LAK with a full core hole on r2SCAN geometries predicts that an O atom (neighbours Ga at 1.85 Å (which has 4 O), Ga at 1.96 Å (5 O), In at 2.16 Å (5 O)) in glassy InGaZnO4 (quenched structure 1, no defects, broadening of 1 eV, energy axis shifted so the ZnO peak matches experiment) (remark: not checked against measurements; a learned potential made the glass) has an O K-edge XAS peak cross-section (1st of 2 peaks) of 1.25 Mb and an absolute height of the 2nd of 2 peaks in the oxygen K-edge absorption spectrum of 0.43 Mb.
r2SCAN with a full core hole gives an O atom (neighbours In at 2.09 Å (which has 5 O), In at 2.16 Å (6 O), In at 2.19 Å (6 O); 3.59 Å from the defect) at an O vacancy (charge +2; the missing O was bonded to 2 In and 1 Ga; nearest metals Ga at 2.4 Å, In at 2.6 Å, Ga at 3.2 Å, In at 3.3 Å and Zn at 3.4 Å) in amorphous In-Ga-Zn-O (In:Ga:Zn = 3:1:2) (convolved with a 1 eV broadening function, energies calibrated on the observed peak of ZnO) (remark: not checked against measurements; a learned potential made the glass) an O K-edge XAS peak cross-section (1st of 2 peaks) of 0.97 Mb and an absolute height of the 2nd of 2 peaks in the oxygen K-edge absorption spectrum of 0.73 Mb.
r2SCAN with half a core hole gives an O atom (neighbours Ga at 1.95 Å (which has 4 O), In at 2.10 Å (6 O), In at 2.12 Å (6 O); 3.27 Å from the defect) at an O vacancy (charge 0; the missing O was bonded to 1 Ga and 2 Zn; nearest metals Ga at 1.6 Å, Zn at 1.7 Å, Zn at 1.7 Å, Zn at 3.0 Å and Zn at 3.2 Å) in amorphous In-Ga-Zn-O (In:Ga:Zn = 5:1:3) (convolved with a 1 eV broadening function, energies calibrated on the observed peak of ZnO) (remark: not checked against measurements; a learned potential made the glass) an O K-edge XAS peak cross-section (1st of 3 peaks) of 0.98 Mb, an absolute height of the 2nd of 3 peaks in the oxygen K-edge absorption spectrum of 1.08 Mb and an oxygen K-edge X-ray absorption cross section at peak 3 of 3 of 0.53 Mb.
r2SCAN with half a core hole gives an O atom (neighbours In at 2.04 Å (which has 5 O), In at 2.06 Å (6 O), In at 2.09 Å (5 O)) in amorphous In2O3 (defect-free, quenched sample 2, 1 eV broadening, energy scale calibrated to ZnO's measured peak) (remark: not checked against measurements; a learned potential made the glass) an O K-edge XAS peak cross-section (1st of 2 peaks) of 1.00 Mb and an absolute height of the 2nd of 2 peaks in the oxygen K-edge absorption spectrum of 1.09 Mb.
r2SCAN with a full core hole predicts that an O atom (neighbours Ga at 1.83 Å (which has 4 O), Zn at 1.89 Å (4 O), Zn at 1.95 Å (4 O)) in amorphous In-Ga-Zn oxide (In:Ga:Zn = 1:1:2) (defect-free, quenched sample 1, 1 eV broadening, energy scale calibrated to ZnO's measured peak) (remark: not checked against measurements; a learned potential made the glass) has an O K-edge XAS peak cross-section (1st of 4 peaks) of 1.02 Mb, an absolute height of the 2nd of 4 peaks in the oxygen K-edge absorption spectrum of 1.07 Mb, an oxygen K-edge X-ray absorption cross section at peak 3 of 4 of 0.47 Mb and an oxygen K-edge X-ray absorption cross section at peak 4 of 4 of 0.38 Mb.
LAK with a full core hole on r2SCAN geometries gives the mean spectrum of 8 random O atoms in amorphous In-Ga-Zn-O (In:Ga:Zn = 4:1:1) (quenched structure 1, no defects, broadening of 1 eV, energy axis shifted so the ZnO peak matches experiment) (remark: not checked against measurements; a learned potential made the glass) an O K-edge XAS peak cross-section (1st of 2 peaks) of 0.91 Mb and an absolute height of the 2nd of 2 peaks in the oxygen K-edge absorption spectrum of 0.70 Mb.
r2SCAN with half a core hole gives an O atom (neighbours In at 2.07 Å (which has 5 O), In at 2.07 Å (5 O), In at 2.08 Å (6 O)) in amorphous In-Ga-Zn oxide (In:Ga:Zn = 3:1:1) (defect-free, quenched sample 2, 1 eV broadening, energy scale calibrated to ZnO's measured peak) (remark: not checked against measurements; a learned potential made the glass) an O K-edge XAS peak cross-section (1st of 2 peaks) of 1.11 Mb and an absolute height of the 2nd of 2 peaks in the oxygen K-edge absorption spectrum of 0.80 Mb.
r2SCAN with a full core hole predicts that an O atom (neighbours Ga at 1.87 Å (which has 4 O), Zn at 2.06 Å (4 O), In at 2.16 Å (6 O), In at 2.26 Å (5 O)) in amorphous In-Ga-Zn oxide (In:Ga:Zn = 5:1:6) (defect-free, quenched sample 2, 1 eV broadening, energy scale calibrated to ZnO's measured peak) (remark: not checked against measurements; a learned potential made the glass) has an O K-edge XAS peak cross-section (1st of 3 peaks) of 0.89 Mb, an absolute height of the 2nd of 3 peaks in the oxygen K-edge absorption spectrum of 0.80 Mb and an oxygen K-edge X-ray absorption cross section at peak 3 of 3 of 0.92 Mb.
r2SCAN with half a core hole predicts that an O atom (neighbours Ga at 1.86 Å (which has 4 O), Zn at 1.97 Å (4 O), Ga at 2.14 Å (5 O), In at 2.37 Å (6 O)) in amorphous In-Ga-Zn-O (In:Ga:Zn = 1:2:1) (quenched structure 3, no defects, broadening of 1 eV, energy axis shifted so the ZnO peak matches experiment) (remark: not checked against measurements; a learned potential made the glass) has an O K-edge XAS peak cross-section (1st of 3 peaks) of 1.16 Mb, an absolute height of the 2nd of 3 peaks in the oxygen K-edge absorption spectrum of 0.99 Mb and an oxygen K-edge X-ray absorption cross section at peak 3 of 3 of 0.43 Mb.
r2SCAN with half a core hole predicts that an O atom (neighbours Ga at 1.89 Å (which has 4 O), In at 2.05 Å (4 O), In at 2.10 Å (5 O); 2.53 Å from the defect) at an O vacancy (charge +2; the missing O was bonded to 3 In and 1 Ga; nearest metals In at 2.2 Å, Ga at 2.3 Å, In at 2.5 Å, In at 2.6 Å and Ga at 3.8 Å) in amorphous In-Ga-O with In:Ga = 1:1 (convolved with a 1 eV broadening function, energies calibrated on the observed peak of ZnO) (remark: not checked against measurements; a learned potential made the glass) has an O K-edge XAS peak cross-section (1st of 3 peaks) of 1.09 Mb, an absolute height of the 2nd of 3 peaks in the oxygen K-edge absorption spectrum of 1.19 Mb and an oxygen K-edge X-ray absorption cross section at peak 3 of 3 of 0.41 Mb.